1. Fe₂CoPd (space group P4/mmm), -2.4% strain applied along the [001] axis: GGA-PBEsol calculated band gap 0.00 eV
2. CdZnSnO₄ (space group Pmc2₁), under 16 GPa: HSE06 hybrid DFT calculated band gap 2.50 eV